| formula | symmetry | system | theory | remark | result |
|---|---|---|---|---|---|
| (100)-oriented alpha-titanium monoxide surface | C2/m | 9.7 Å thick film | rev-vdW-DF2 | - | calculated bandgap energy 0.00 eV |
| Si2N2O | Cmc21 | (010) surface, 11.1 Å film | PBE0@PBE | - | calculated lowest direct band-gap energy E_dir 5.405 eV |
| ordered NiGe0.5Si0.5 | Pmc21 | - | SevenNet-0 (machine-learned potential) | - | average volume per atom 12.9 Å3/atom |
| polar orthorhombic hafnium oxide | Pca21 | - | PBE | - | cell length a 5.294 Å; lattice constant b 5.069 Å; unit-cell parameter c 5.101 Å |
| (110)-oriented NbMo surface | Pm-3m | 9.1 Å thick film | RPBE | - | density of states within about 0.2 eV of the Fermi energy 0.860 states/eV per atom |
| (110)-oriented LuReNiAl surface | F-43m | 6.7 Å thick film | PBE | - | density of states within about 0.2 eV of the Fermi energy 1.014 states/eV per atom |
| kalsilite (KAlSiO4) | P63 | N incorporated on the O sublattice (2-fold site), doped with 4.17% nitrogen | PBEsol | - | cell spin magnetic moment 1.001 Bohr magnetons; largest atomic spin magnetic moment 0.494 Bohr magnetons |
| α-silicon nitride | - | neutral N-site vacancy (site 4 of 4), supercell size: 28 atoms | PBE | - | cell spin magnetic moment 1 Bohr magnetons; largest atomic spin magnetic moment 0.287 Bohr magnetons |
| CdHgSeTe | R3m | (11-20) surface, 8.9 Å film | PBEsol | - | calculated bandgap energy 0.80 eV |
| (100)-oriented W2MoSi6 surface | C2/m | 7.8 Å thick film | WC | - | work function 4.50 eV |
| Ta2W2Ge3Si5 | Pm | neutral Ge-on-Si antisite (site 4 of 5), supercell size: 24 atoms | r2SCAN | - | density of states within about 0.4 eV of the Fermi energy 0.235 states/eV per atom |
| (11-20)-oriented Ga2NP surface | P3m1 | 5.3 Å thick film | LDA | doubtful: it includes the strain energy of another functional's geometry | surface energy 0.92 J m-2 |